Calculated properties

CdZn3Se3Te [R3m], gallium on the cadmium site, on 1 of 4 sublattice sites / HSE06 / computed widest band gap in the vicinity of the Fermi level 1.442 eV / computed ε(lowest unoccupied) − ε(highest occupied) 0.000 eV
Zr15C10N2O3 [P-1], distant pair / PBEsol (remark: doubtful) / pair interaction energy E_int (negative values indicate attraction) -0.066 eV
CoNi2Au6Ga6 [R3] / PET-OMat-S (machine-learned potential) / bulk modulus 103 GPa
LaRuCoB2 [I-4m2], (100) surface, 7.5 Å film / BEEF-vdW / near-Fermi-level density of states (DOS, window half-width ≈ 0.2 eV) 0.547 states/eV per atom
Mn2Ni10AlGa3 [Amm2] / MACE-MPA-0 (machine-learned potential) / mean atomic volume 11.9 Å³/atom
Zr2Sn3S3Se7 [Cm], neutral S vacancy (next to 1 Sn and 2 Zr), 30-atom cell / r²SCAN+D3(BJ) / mean radial displacement of the defect's first coordination shell (positive outward) 0.348 Å / greatest distance moved by any host atom 0.434 Å
HfOsP [P31m], arsenic on the phosphorus site (next to 6 Hf and 3 Os), on 1 of 9 sublattice sites / r2SCAN / lattice constant a 6.407 Å / cell length c 3.832 Å / average distance from the dopant site to its 9 nearest neighbors 2.682 Å / per-atom volume change ΔV/V0 0.884 %
Zr2IrPtCu2Al2 [P-4m2] / optB86b-vdW / near-Fermi-level density of states (DOS, window half-width ≈ 0.4 eV) 0.499 states/eV per atom
Y3Mn3S8 [R-3m] / HSE06 (remark: not the ground state) / largest atomic spin magnetic moment 4.378 μ_B
CaY3Si8 [P-4m2], neutral Si vacancy (site 3 of 4), 24-atom cell / r2SCAN / mean radial displacement of the defect's first coordination shell (positive outward) -0.364 Å / greatest distance moved by any host atom 0.393 Å
BaNi3 [R-3m], (11-20) surface, 6.1 Å film / LDA / near-Fermi-level density of states (DOS, window half-width ≈ 0.2 eV) 1.457 states/eV per atom / electron spin polarization in an energy window around EF -52.09 % / largest atomic spin magnetic moment 0.522 μ_B
Pt4Cu [C2/m] / PBEsol (remark: doubtful: the average over energy may be far from the value at the Fermi level itself, and can even change the other way) / near-Fermi-level density of states (DOS, window half-width ≈ 0.4 eV) 1.099 states/eV per atom
Y2Pd6B [R-3m], (10-11) surface, 9.7 Å film / HSE06 / electron work function 4.44 eV
Ba3Fe2PbO9 [P-3m1] / TM (remark: doubtful: it includes the strain energy of another functional's geometry) / formation energy from the elements -1.99 eV per atom
Hf3AlC2 MAX phase, neutral aluminum-site vacancy, 36-atom supercell, elemental reference states / PBEsol / formation energy 2.98 eV
Ta2Sn [I4/mmm], (001) surface, 9.0 Å film / HSE06 / near-Fermi-level density of states (DOS, window half-width ≈ 0.2 eV) 0.653 states/eV per atom
Pt7Sb [Fm-3m], neutral platinum antisite on the antimony site, supercell size: 32 atoms, chemical potential limit: Pt-rich / PET-OMAD-S (machine-learned potential) / formation energy 0.41 eV
Fe3CoSi4 [R3] / PBEsol / lattice constant a 6.222 Å / cell length c 7.647 Å
Zr4AlN2 [Cmcm], chlorine on the nitrogen site, on 1 of 8 sublattice sites / r2SCAN / near-Fermi-level density of states (DOS, window half-width ≈ 0.4 eV) 0.431 states/eV per atom
CoNi2Te2 (110) [Ibam], 10.3 Å thick / r2SCAN / average nearest-neighbor distance 2.500 Å / slab thickness between the outermost nuclei 9.448 Å / min. internuclear distance 2.462 Å
CoGaGe (110) [F-43m], 9.8 Å thick / r2SCAN / near-Fermi-level density of states (DOS, window half-width ≈ 0.2 eV) 0.633 states/eV per atom
Y4Au5In [P4/mmm] / PBEsol / mean atomic volume 21.9 Å³/atom
ZrCoSi (100) [P4/nmm], 13.0 Å thick / HSE06 (remark: doubtful: it includes the strain energy of another functional's geometry) / surface energy 2.54 J/m2
ZnRu7Si8 [I4/mmm], pair in the close arrangement / r2SCAN / shortest Zn–Zn distance 2.908 Å
CdHg2S3 (010) [Imm2], 12.4 Å thick / PBEsol / computed electronic band gap 0.73 eV
Ba3SrMg8 [P3m1] / r2SCAN / lattice constant a 6.615 Å / cell length c 10.55 Å
L10 iron platinum, gallium on the iron site, on 1 of 16 sublattice sites / PBEsol+DMFT / largest lasting magnetic moment of any d shell in the paramagnetic regime 2.752 μ_B / maximum equal-time d-shell moment 2.933 μ_B
Ba3Ga2Si2 [Immm], neutral argon interstitial, supercell size: 35 atoms / PBEsol / near-Fermi-level density of states (DOS, window half-width ≈ 0.4 eV) 0.485 states/eV per atom
LaHCl2 [R3m], isolated sheet, 1-layer / mTASK / computed lowest direct band-gap energy E_dir 6.088 eV
MgLa2P2 (100) [P4/mbm], 11.5 Å thick / PBEsol / electron work function 2.94 eV
CsVMo2O8 [P-3m1], (10-10) surface, 14.7 Å film / HSE06 / computed electronic band gap 1.88 eV
In3GaSe4 [P-6m2], P substituting for Se (site 1 of 4), 1 in 24 / LDA (remark: doubtful) / total spin moment ms of the cell 0.101 μ_B / largest atomic spin magnetic moment 0.042 μ_B